compound  system  theory  remark  quadrupole coupling constant C_Q of ¹¹⁵In [MHz]
InGaZnO4 in the amorphous state  In atom (bonded to 4 O at 2.06 to 2.19 Å), defect-free, quenched sample 6  r2SCAN with semicore states  such values missed their lab check, which had only other elements; a learned potential made the glass; the sign means little, as η is near 1  -323